{"compound": "Ta6O", "space_group": "C2/m", "method": "optB88-vdW", "DOS near EF (about ±0.2 eV) [states/eV per atom]": 0.543}
{"compound": "HgSiSr", "space_group": "P6_3/mmc, No. 194", "system": "ε_[0001] = +1.6%, uniaxial", "method": "r²SCAN", "remark": "doubtful: the k-mesh, or the interpolation on it, may be too coarse; without LO-TO splitting", "top zone-centre optical mode [cm⁻¹]": 259}
{"compound": "ordered Mg0.6Zn0.2Cd0.2", "space_group": "Imm2, No. 44", "system": "P = 1.5 GPa", "method": "r²SCAN", "wavenumber of the lowest-lying optical phonon at the Brillouin zone centre (negative if imaginary) [cm⁻¹]": 39.50}
{"compound": "diiron trioxide (Fe2O3)", "space_group": "R-3c, No. 167", "method": "BEEF-vdW", "E_f [eV/atom]": -1.2, "experiment": "formation enthalpy -822 kJ/mol, or -1.7 eV/atom (α, haematite, corundum type, 298 K)"}
{"compound": "GaAlB3N5", "space_group": "R3m", "method": "PBEsol", "atomic volume [Å^3/atom]": 8}
{"compound": "Ga5N3Sb2", "space_group": "R3m, No. 160", "method": "LDA", "DOS near EF (about ±0.2 eV) [states/eV per atom]": 0.236}
{"compound": "LuO2", "space_group": "C2/m, No. 12", "method": "PBEsol", "atomic volume [Å^3/atom]": 12}
{"compound": "Ca4F4STe", "space_group": "C2/m, No. 12", "system": "using the Ca4SeSF4 cell parameters", "method": "HISS", "calculated direct band gap [eV]": 3.522}
{"compound": "AuPd4Sn", "space_group": "C2/m, No. 12", "system": "ε_[001] = +1.5%, uniaxial", "method": "HSE06", "atomic volume [Å^3/atom]": 16}
{"compound": "CoNb10Rh", "space_group": "C2/m, No. 12", "system": "(100) plane strained biaxially by +1.5%", "method": "r²SCAN", "wavenumber of the lowest-lying optical phonon at the Brillouin zone centre (negative if imaginary) [cm⁻¹]": -64.30}
{"compound": "CoIn2Ir3Zr2", "space_group": "C222, No. 21", "system": "(010) plane strained biaxially by +1%", "method": "r²SCAN+rVV10", "atomic volume [Å^3/atom]": 17}
{"compound": "ScAl3N4", "space_group": "Pm", "system": "+1% biaxial strain in the (100) plane", "method": "HSE06", "calculated direct band gap [eV]": 4.830}